Calculations on an interstitial O2 molecule in a-InGaO with In:Ga = 1:5 (relative to O2 in the gas phase, for EF at the conduction band minimum) with HSE06 (relaxed in HSE06) (remark: a learned potential made the glass; not checked against measurements, and a related check on crystals missed; without dispersion) yield a site-to-site standard deviation of the formation energy E_f in the 0 charge state (sites beside voids) of 0.29 eV, a site-to-site standard deviation of the formation energy E_f in the -1 charge state (sites beside voids) of 0.32 eV and a site-to-site standard deviation of the formation energy E_f in the -2 charge state (sites beside voids) of 0.33 eV. With HSE06-D3(BJ)//r2SCAN+rVV10, we obtain for the etch step *Ga + *NH + HF(g) + H2O(g) → *Ga-F + *NH-H + H2O(g) (HF splitting its H-F bond over Ga and NH, with H2O as the proton's relay) on GaN(10-10), with one F on each top Ga and one H on each top N (0.99 nm² cell) (remark: the saddle covers only a later part of the step) a computed thin-slab band gap including surface states at the transition state of 3.85 eV. With RPBE-D3(0) on r2SCAN+rVV10 geometries, we obtain for one O atom on free-standing monolayer h-BN with a single B vacancy whose 3 rim atoms are replaced by O (remark: r2SCAN+rVV10 missed the one such barrier measured; bonds of the sheet break open; changing places with one of the sheet's atoms may be far easier; partly strain, at r2SCAN+rVV10's lattice constant) a permeation barrier across the sheet relative to the landing site of 1.01 eV, an energy of the penetration transition state with respect to the isolated atom of -0.75 eV, an energy of the penetration transition state referenced to ½ O2 of 2.13 eV and a transmission transition-state energy referenced to the adsorbed atom on the undefected layer of 0.85 eV. Calculations on an ordered monolayer of the alcohol C18H38O (R-OH → RO* + H*, R = octadecyl, H* on a surface anion) on bare β-Ga2O3(010) (4.37 molecules per nm², 3 per cell) with BEEF-vdW on rev-vdW-DF2 geometries (remark: not checked against measurements; the uncoated surface has a lower, rebuilt form) yield a SAM formation energy per molecule vs the unfunctionalized surface and gas-phase precursor (negative if exothermic) of -2.57 eV. Calculations on (Mg + W)-doped rutile TiO2 (16-f.u. cell, Ti sites substituted with 1 Mg and 1 W) (lowest-energy configuration found, zero stress, Fmm2, ideal rutile axes a ≤ b) with r2SCAN+rVV10 (remark: this method missed its lab check; functionals disagree on how polar it is; the cell is polar, so this may be a frozen ferroelectric's response; undoped rutile TiO2 comes out much too soft) yield a wavenumber of the soft transverse optical phonon polarised along a of 54 cm^-1, a soft-mode wavenumber along b of 54 cm^-1, a soft-mode frequency along the c axis of 63 cm^-1, a fractional soft-mode contribution to ε_ion along a of 0.18, a Δε_soft/ε_ion along b of 0.18 and a soft-mode dielectric strength normalised to the sum over all polar phonons (E ∥ c) of 0.38. With HSE06 on r2SCAN geometries, we obtain for vanadium-doped SiGe (F-43m) with a dopant concentration of 7.3×10²⁰ atoms/cm³ (3.12% of the germanium replaced) (long-range-ordered alloy, regularly spaced neutral dopants, constrained to the pristine r2SCAN cell, no SO coupling) (remark: not checked against measurements) a rigid-band Fermi energy measured downward from the valence band edge of the dopant-free host at matched hole density of 0.291 eV and a density of states at the Fermi energy for a rigid-band model of the pristine host with equal hole density of 4e+21 per eV per cm³. With HSE06//r2SCAN+rVV10, we obtain for the removal of one surface atom as H2O(g) on initially bare bixbyite Y2O3(111), after adsorbing 4.6 HBr per nm² (1.94 nm² cell) (remark: not checked against measurements; a rebuilt layer, which a real surface needn't reach; an upper bound) a minimum removal energy over the sites sampled, any ligands coming from the surface of 1.28 eV. Calculations on the band of the torsion of CH3 bonded to C (mixed with the skeletal bend at N bonded to two C and Si; one mode per cell) at the reacting site before the step O-SiH2(NEt2)* + H2O → O-SiH2(OH)* + HNEt2 (earlier: SiH2(NEt2)2 binds at O-H and loses NEt2 as HNEt2) on amorphous InGaZnO4 with 6.9 OH per nm² (1.2 nm² cell) with r2SCAN+rVV10 (remark: such values missed their lab check in r2SCAN+rVV10; one small patch, and a learned potential made the glass) yield a harmonic frequency of 345 cm^-1 and a harmonic wavenumber ν̃ of the deuterated analogue (D instead of H) of 286 cm^-1. Calculations on the band of the rock of CH3 bonded to Si (the highest in wavenumber of 3 such; 3 modes per cell) at the reacting site before the step SiMe3* → SiMe2* + Me* (earlier: SiMe3(NMe2) dissociates at its bond to NMe2) on bare Ir(111) (1.0 nm² cell) with rev-vdW-DF2 (remark: not checked against measurements) yield an IR intensity per cell with the field normal to the surface of 44 km/mol. Calculations on an F atom (bonded to 3 Rh of the surface; one of 2 alike) of the adsorbed product of the step WF5* → WF4* + F* (earlier: WF6 dissociates at its bond to F) on clean Rh(111) surface (at a coverage of 1.01/nm²) with r2SCAN on r2SCAN+rVV10 geometries (remark: the product may have lower forms) yield a Q_Bader of F (ground state) of -0.62 e, a net Bader charge of the core-ionized fluorine atom, core-hole charge included of -0.04 e and a screening electrons gained by the adsorbate with the core hole (Bader count, which overstates charge transfer) of 0.48. Calculations on a near-interface Si2O≡Si• center with added Cl in HfSiO4/Si(001) (d = 0.7 Å into Si, interface 1: upper Si(001)/HfSiO4) with r²SCAN (remark: one site in one model; the site was built around H, so may be tight; a lower structure may be missing; not checked against measurements) yield an energy released on binding a free Cl atom, with the defect in charge state 0 both before and after of 4.01 eV, a binding energy relative to an isolated Cl atom with the Fermi level at the Si valence band maximum (positive = bound) of 3.96 eV, an energy gained on binding a free chlorine atom when the Fermi level lies at silicon mid-gap of 4.01 eV and a BE relative to gas-phase atomic Cl (EC − EF = 0 in Si, positive = favorable binding) of 4.01 eV. With optB88-vdW on rev-vdW-DF2 geometries, we obtain for an ordered monolayer of the aminosilane C16H37NSi (O-H* + R-SiMe2(NMe2) → O-SiMe2R* + HNMe2, R = dodecyl) on Si(111), with one OH on each top Si atom (3.13 molecules/nm², 2 per cell) (remark: not checked against measurements; includes a rearrangement of the surface) a SAM formation energy per molecule vs the unfunctionalized surface and gas-phase precursor (negative if exothermic) of -1.78 eV. With LAK on r2SCAN geometries, we obtain for an O atom (bonded to 4 In; 3.42 Å from the defect) at an O vacancy with one H 3.7 Å away (charge -1; as H on metal; the missing O was bonded to 3 In; the metals nearest to the vacant site are In at 1.9 Å, In at 2.0 Å, In at 2.4 Å, In at 2.7 Å and Zn at 4.0 Å) in amorphous indium-zinc oxide (5:1 In:Zn) (remark: such values missed their lab check; a learned potential made the glass; the structure isn't a minimum in HSE06; it may ionize in a larger cell; metals trap two of the electrons, and in HSE06 such forms are almost never as stable as charge +1) a nuclear quadrupole coupling constant C_Q of ¹⁷O of 1.14 MHz. Calculations on the reaction H2O* + F* → HF* + OH* on Ru(0001) precovered with 11.8 F per nm² (1.02 nm² cell) with rev-vdW-DF2 (remark: this method missed its lab check on clean surfaces' barriers) yield an activation energy relative to the separately adsorbed reactants of 1.01 eV. Calculations on the band of the rock of CH3 bonded to N (the 3rd highest in wavenumber of 3 such; 2 modes per cell) at the reacting site before the step O-Hf(C5H5)(NMe2)(OH)* + H2O → O-Hf(C5H5)(OH)2* + HNMe2 (earlier: HfCp(NMe2)3 binds at O-H and loses NMe2 as HNMe2, then H2O replaces the grafted group's NMe2 with OH, releasing HNMe2) on α-cristobalite SiO2(101) surface with 4.9 single silanol groups per nm² (simulation cell of 1.6 nm²) with r2SCAN+rVV10 (remark: such values missed their lab check in r2SCAN+rVV10) yield a harmonic freq. (intensity-weighted avg.) of 1077 cm^-1 and a harmonic wavenumber ν̃ of the deuterated analogue (D instead of H) of 832 cm^-1. With r2SCAN+rVV10, we obtain for Na replacing Al in Al2AsSb [P-4m2] (alloy with an ordered atomic arrangement) (remark: this charge state isn't settled) a Bader charge of the Na atom in charge state +1 of 0.81 e. With LAK with a full core hole on r2SCAN geometries, we obtain for an O atom (neighbours Ga at 1.81 Å (which has 4 O), Zn at 1.89 Å (4 O), In at 2.17 Å (5 O)) in In-Ga-Zn oxide (amorphous, 1:3:2 metal atomic ratio) (no defects, quench #7, broadening = 1 eV, energy calibrated to expt. ZnO peak) (remark: such values missed their lab check; a learned potential made the glass) a rising-edge energy at 0.25 Mb in the O K-edge absorption spectrum of 531.73 eV, an E_centroid (O K-edge XAS, 528–548 eV) of 538.38 eV, a photon energy of the 1st of 2 absorption maxima at the oxygen K edge of 537.3 eV and an O K-edge XAS peak position (peak 2 of 2) of 543.0 eV. With r2SCAN+rVV10, we obtain for the reaction Si-H + HBr → Si-Br + H2 of one molecule with one Si-H bond in hydrogenated amorphous Si network (H12Si108) in which 10% of the atoms are H (at one 1.49 Å bond picked for a low transition state, with the attacked Si bonded to H at 1.49, Si at 2.37, Si at 2.42 and Si at 2.48 Å, and the leaving H to 1 Si, in the product) (remark: a learned potential made the glass) a Si–Br distance (attacked atom to the molecule's Br) of 2.27 Å. With HSE06 on r2SCAN geometries, we obtain for chromium on the silicon sublattice at the Si-core 90° Shockley partial dislocation in CSi [F-43m] (Burgers vector 1/6⟨112⟩, line along ⟨110⟩, glide plane (111), core structure: glide set, with the double-period reconstruction, one defect per 12.3 Å of line) (remark: the same calculation in r2SCAN missed its lab check in Si) a defect–dislocation interaction energy, attraction counted as positive, Fermi energy 0.64 eV above the valence band edge of 1.66 eV and a defect–dislocation interaction energy, attraction counted as positive, Fermi energy 2.23 eV above the valence band edge of 1.15 eV. Calculations on Mn on Ga's site at the As core of the Lomer edge dislocation in GaAs [F-43m] (Burgers vector 1/2⟨110⟩, line along ⟨110⟩, glide plane (001), core structure: 5/7 ring, one defect per 16.0 Å of line) with HSE06 on r2SCAN geometries (remark: not checked against measurements; the crystal between the cell's cores is strongly sheared) yield a most stable charge state at the dislocation core with the Fermi level 47% of the way up the gap of -1 e, a lowest-formation-energy charge state in the bulk crystal, EF − EV = 47% of Eg of -1 e and a charge transition level ε(0/-1) in the bulk, relative to the VBM of 0.09 eV. Calculations on a complex of W replacing Hf and a native O interstitial in hafnium zirconium oxide (HfZrO4) [Pc] (polar orthorhombic phase, Hf and Zr in alternate (001) planes, charge +1, spin 1/2, about C1 symmetry, nucleus: O with 1 W at 2.04 Å, 2 Zr at 2.15 to 2.34 Å and 1 Hf at 2.49 Å, 2.57 Å from the atom with the most spin) with HSE (remark: this charge is never the stable one) yield an atomic p spin population ρp (PAW sphere) of 0.012 electrons. Calculations on Zn-Zr co-doped wurtzite AlN with 8.33% Zn and 8.33% Zr on the cation sites (film orientation (0001), biaxial strain -2%, one Al40Zn4Zr4N48 SQS, switching path: uniform, via layered hexagonal) with r2SCAN+rVV10 yield an average anion displacement during polarization switching, measured against the cations of 1.230 Å and a path-averaged Z* per anion of -2.92 e. Calculations on a vacuum-separated Hf0.5Zr0.5O2 (001) slab containing 6 cation layers and constructed from the monoclinic structure (space group P21/c) (2×1 cell with Hf and Zr in alternating planes, unpassivated surfaces, 1 Ba replacing Hf and 1 O vacancy per 53-Å² cell, dopants in the outer cation layer at the side with the lower vacuum level before doping) with one-shot HSE06 on r2SCAN+rVV10 orbitals and geometries (remark: not checked against measurements; includes a lasting rearrangement of the host) yield a solution energy per Ba, taking up rock-salt BaO and giving off monoclinic HfO2 of -1.680 eV per Ba. Calculations on the elementary step Pt(CH3)2(CO)2* + O* → Pt(CH2)(CH3)(CO)2* + OH* on Pt(111) with r2SCAN+rVV10//rev-vdW-DF2 (remark: the same calculation in rev-vdW-DF2 missed its lab check) yield an activation energy relative to the separately adsorbed reactants of 1.49 eV. With optB88-vdW//rev-vdW-DF2, we obtain for surface reaction Zr(CH3)2* → Zr(CH3)* + CH3* over Al-terminated D0_23-ZrAl3(110) (remark: the same calculation in rev-vdW-DF2 missed its lab check; the saddle has no imaginary mode on a rigid slab) a transition-state energy relative to the adsorbed reactant of 0.91 eV. Calculations on a Si vacancy near the interface of SiO2 on relaxed Si0.75Ge0.25(001) (1.2 Å into the Si0.75Ge0.25 from interface 1, at a site bonded to 1 Ge + 1 O + 2 Si) with HISS (remark: one site in one model; shallow levels aren't counted; includes a wider rearrangement of the stack; the carrier is trapped on other atoms nearby; its rebonding leaves an atom further out short of a bond) yield a thermodynamically stable charge state for EF at the Si0.75Ge0.25 valence band maximum of 1 e and a favored charge state under n-type-limit conditions, EF = EC of Si0.75Ge0.25 of -1 e. With HSE06 on r2SCAN geometries, we obtain for cubic SrTiO3 (Pm-3m) with Sb on 6.25% of the Ti sites (1.0×10²¹ cm⁻³) (periodic array of neutral dopants, at the undoped r2SCAN lattice, no spin-orbit coupling) (remark: not checked against measurements; forms that distort the whole host were lower) an EF relative to the CB edge (undoped host, equal number of excess electrons, jellium countercharge) of 0.178 eV. With rev-vdW-DF2, we obtain for C2 adsorbed on the I-precovered (3.3 nm⁻²), Al/Co-terminated CoAl(110) surface (A = 0.91 nm²) a net QTAIM charge on the adsorbate of -1.72 e, a work function change upon adsorption, ΔΦ of 0.18 eV and an upper end of the adsorbate's harmonic vibrational spectrum of 1576 cm^-1. With PBE0-D3(BJ) on r2SCAN+rVV10 geometries, we obtain for one H2O molecule in glassy ZrSiO4 (at one cell's bottleneck, in a ring of 2 Zr, 4 Si and 6 O atoms, centred 2.05 Å from the nearest atom of the undisturbed glass, closest contact H to O 1.90 Å) (remark: not checked against measurements; a learned potential made the glass; bonds of the glass change; for the intact gas, which may also react with the glass; one of the path's saddles is unconfirmed, so the barrier may be too low; a lower path may be missing) an overall permeation barrier along the optimal minimum-energy path (MEP) through the glass, referenced to the isolated gas species of 0.39 eV and a diffusion barrier (highest point on the lowest-barrier path through the glass, relative to the lowest-energy site) of 1.51 eV. Calculations on the reaction Mo(N(CH3)2)4(NH3)* → Mo(N(CH3)2)3(NH3)* + N(CH3)2* on Mo/N-terminated β-Mo2N(001) with r2SCAN+rVV10//rev-vdW-DF2 (remark: the same calculation in rev-vdW-DF2 missed its lab check; may include the slab's own magnetism; only an estimate, as no saddle converged) yield a transition-state energy relative to the adsorbed reactant of 0.45 eV. Calculations on a complex of Sn replacing Hf and Y replacing Hf in monoclinic HfO2 (charge +1, spin 1, about C1 symmetry, nucleus: O with 2 Hf at 2.11 to 2.20 Å and 1 Y at 2.25 Å, with the most spin) with r2SCAN on HSE06 geometries yield a nuclear quadrupole coupling constant of ¹⁷O of -11.1 MHz and a Voronoi atomic spin population ρ of 0.631 electrons. Calculations on B on Ge's site next to interstitial Li in diamond-cubic Ge [Fd-3m] (at the measured lattice, charge 0, atom: Li with 1 B at 2.29 Å and 9 Ge at 2.53 to 2.91 Å, part of the defect) with PBEsol ΔSCF on r2SCAN geometries (remark: such values missed their lab check, which had only other elements; one k-point can split like atoms by about 0.3 eV) yield a Li 1s XPS chemical shift vs. interstitial Li (q = +1) of -0.45 eV.